Computed values

At the harmonic transition-state theory on rev-vdW-DF2 level, the CH2CHCCH2 + O → CH2CHCCH + OH reaction with all species adsorbed on Mo(110) (remark: this method missed its lab check on barriers; a lower path, on which other bonds change too, may exist) shows a log10 of the forward rate constant in s⁻¹ (200 °C, per site at unit coverages) of -1.9, a log10 of the forward rate constant in s⁻¹ (300 °C, per site at unit coverages) of 0.8, a log10 of the forward rate constant in s⁻¹ (400 °C, per site at unit coverages) of 2.7 and a log10 of the backward rate constant in s⁻¹ (300 °C, per site at unit coverages) of 4.1.

According to harmonic transition-state theory on optB88-vdW//rev-vdW-DF2, the reaction Ru(C2H5)F4* + H* → RuF4* + C2H6* on Al-terminated RuAl(100) (remark: the same calculation in rev-vdW-DF2 missed its lab check on barriers; the saddle is only one stage's, and another may be higher; a much lower path may exist; DFT didn't follow the whole path) has a log10 of the forward rate constant in s⁻¹ (200 °C, per site at unit coverages) of -2.8, a log10 of the forward rate constant in s⁻¹ (300 °C, per site at unit coverages) of -0.1, a log10 of the forward rate constant in s⁻¹ (400 °C, per site at unit coverages) of 1.8 and a log10 of the backward rate constant in s⁻¹ (300 °C, per site at unit coverages) of -3.0.

According to harmonic transition-state theory on r2SCAN+rVV10//rev-vdW-DF2, conversion of the ring species cyclo[C(CH2CH3)CH2CH2CHCHCH]* to cyclo[C(CH2CH3)CH2CHCHCHCH]* with release of H* onto Ru(10-15) (remark: the same calculation in rev-vdW-DF2 missed its lab check on barriers) has a log10 of the forward rate constant in s⁻¹ (200 °C) of 11.3, a log10 of the forward rate constant in s⁻¹ (300 °C) of 11.6, a log10 of the forward rate constant in s⁻¹ (400 °C) of 11.8, a log10 of the backward rate constant in s⁻¹ (300 °C, per site at unit coverages) of 6.2 and a log10 of the reaction probability per collision from the gas (300 °C) of 0.0.

At the harmonic transition-state theory on rev-vdW-DF2 level, the reaction CH3CH* → CH2CH* + H* on Rh(211) (remark: this method missed its lab check on barriers) shows a log10 of the forward rate constant in s⁻¹ (200 °C) of 9.9, a log10 of the forward rate constant in s⁻¹ (300 °C) of 10.3, a log10 of the forward rate constant in s⁻¹ (400 °C) of 10.7 and a log10 of the backward rate constant in s⁻¹ (300 °C, per site at unit coverages) of 7.8.

According to harmonic transition-state theory on r2SCAN+rVV10//rev-vdW-DF2, the reaction cyclo[CCH2CHCHCHCHCH2CH]* → cyclo[CCH2CHCHCHCHCHCH]* + H* on Al-terminated θ-CuAl2(001) (remark: the same calculation in rev-vdW-DF2 missed its lab check on barriers) has a log10 of the forward rate constant in s⁻¹ (200 °C) of 1.7, a log10 of the forward rate constant in s⁻¹ (300 °C) of 3.6, a log10 of the forward rate constant in s⁻¹ (400 °C) of 4.9 and a log10 of the backward rate constant in s⁻¹ (300 °C, per site at unit coverages) of 5.3.

At the harmonic transition-state theory on rev-vdW-DF2 level, SiH2I* → SiH2* + I* on the Si-terminated TaSi2(10-12) surface (remark: this method missed its lab check on barriers) shows a log10 of the forward rate constant in s⁻¹ (200 °C) of 10.6, a log10 of the forward rate constant in s⁻¹ (300 °C) of 10.9 and a log10 of the forward rate constant in s⁻¹ (400 °C) of 11.2.

At the harmonic transition-state theory on rev-vdW-DF2 level, the reaction H2* + I* → HI* + H* on Al-terminated Al3Ti(110) (remark: this method missed its lab check on barriers) shows a log10 of the forward rate constant in s⁻¹ (200 °C, per site at unit coverages) of -4.9, a log10 of the forward rate constant in s⁻¹ (300 °C, per site at unit coverages) of -2.4, a log10 of the forward rate constant in s⁻¹ (400 °C, per site at unit coverages) of -0.6 and a log10 of the backward rate constant in s⁻¹ (300 °C, per site at unit coverages) of 10.6.

At the harmonic transition-state theory on optB88-vdW//rev-vdW-DF2 level, the bond-breaking step that turns adsorbed SiH3 into adsorbed SiH2 plus hydrogen adatom on Co/Si-terminated CoSi2(110) (remark: the same calculation in rev-vdW-DF2 missed its lab check on barriers) shows a log10 of the forward rate constant in s⁻¹ (200 °C) of 11.6, a log10 of the forward rate constant in s⁻¹ (300 °C) of 11.9, a log10 of the forward rate constant in s⁻¹ (400 °C) of 12.2 and a log10 of the backward rate constant in s⁻¹ (300 °C, per site at unit coverages) of 13.0.

According to harmonic transition-state theory on r2SCAN+rVV10//rev-vdW-DF2, the reaction Mo(NH2)F5* → Mo(NH)F5* + H* on Mo/N-terminated β-Mo2N(001) (remark: the same calculation in rev-vdW-DF2 missed its lab check on barriers; may include the slab's own magnetism) has a log10 of the forward rate constant in s⁻¹ (200 °C) of -0.6, a log10 of the forward rate constant in s⁻¹ (300 °C) of 1.8, a log10 of the forward rate constant in s⁻¹ (400 °C) of 3.5 and a log10 of the backward rate constant in s⁻¹ (300 °C, per site at unit coverages) of 1.1.

According to harmonic transition-state theory on rev-vdW-DF2, the reaction CH3N* → CH3* + N* on Si/Ti-terminated C54-TiSi2(131) (axes a < b < c) (remark: this method missed its lab check on barriers) has a log10 of the forward rate constant in s⁻¹ (200 °C) of -1.9, a log10 of the forward rate constant in s⁻¹ (300 °C) of 0.8, a log10 of the forward rate constant in s⁻¹ (400 °C) of 2.7 and a log10 of the backward rate constant in s⁻¹ (300 °C, per site at unit coverages) of -1.4.

According to harmonic transition-state theory on RPBE//rev-vdW-DF2, conversion of the ring species cyclo[CH(SiI2)CHCHCHCH]* to cyclo[CH(SiI)CHCHCHCH]* with release of I* onto Ni/Si-terminated NiSi(111) has a log10 of the forward rate constant in s⁻¹ (200 °C) of 13.0, a log10 of the forward rate constant in s⁻¹ (300 °C) of 13.1, a log10 of the forward rate constant in s⁻¹ (400 °C) of 13.1 and a log10 of the backward rate constant in s⁻¹ (300 °C, per site at unit coverages) of 8.8.

According to harmonic transition-state theory on RPBE//rev-vdW-DF2, MoO2* → MoO* + O* on the Si-terminated Mo3Si(110) surface has a log10 of the forward rate constant in s⁻¹ (200 °C) of -1.0, a log10 of the forward rate constant in s⁻¹ (300 °C) of 1.4, a log10 of the forward rate constant in s⁻¹ (400 °C) of 3.1 and a log10 of the backward rate constant in s⁻¹ (300 °C, per site at unit coverages) of 9.6.

At the harmonic transition-state theory on r2SCAN+rVV10//rev-vdW-DF2 level, CF_ad → Cad + F_ad on the (111) surface of Ir (remark: the same calculation in rev-vdW-DF2 missed its lab check on barriers) shows a log10 of the forward rate constant in s⁻¹ (200 °C) of -3.5, a log10 of the forward rate constant in s⁻¹ (300 °C) of -0.6, a log10 of the forward rate constant in s⁻¹ (400 °C) of 1.4 and a log10 of the backward rate constant in s⁻¹ (300 °C, per site at unit coverages) of 3.1.

At the harmonic transition-state theory on r2SCAN+rVV10//rev-vdW-DF2 level, the reaction CH3NH* → CH3N* + H* on Si-terminated PtSi(011) (axes b < a < c) (remark: the same calculation in rev-vdW-DF2 missed its lab check on barriers) shows a log10 of the forward rate constant in s⁻¹ (200 °C) of -5.9, a log10 of the forward rate constant in s⁻¹ (300 °C) of -2.6 and a log10 of the forward rate constant in s⁻¹ (400 °C) of -0.4.

At the harmonic transition-state theory on r2SCAN+rVV10//rev-vdW-DF2 level, the bond-breaking step that turns adsorbed CH2 into adsorbed CH plus hydrogen adatom on Al/Ni-terminated NiAl(110) (remark: the same calculation in rev-vdW-DF2 missed its lab check on barriers) shows a log10 of the forward rate constant in s⁻¹ (200 °C) of 10.8, a log10 of the forward rate constant in s⁻¹ (300 °C) of 11.2, a log10 of the forward rate constant in s⁻¹ (400 °C) of 11.5 and a log10 of the backward rate constant in s⁻¹ (300 °C, per site at unit coverages) of 7.1.

According to harmonic transition-state theory on RPBE//rev-vdW-DF2, the bond-breaking step that turns adsorbed CH3CCH into adsorbed CH3CC plus hydrogen adatom on Al/Ir-terminated IrAl(110) has a log10 of the forward rate constant in s⁻¹ (200 °C) of -0.5, a log10 of the forward rate constant in s⁻¹ (300 °C) of 2.1, a log10 of the forward rate constant in s⁻¹ (400 °C) of 4.0, a log10 of the backward rate constant in s⁻¹ (300 °C, per site at unit coverages) of 4.9 and a log10 of the reaction probability per collision from the gas (300 °C) of -0.4.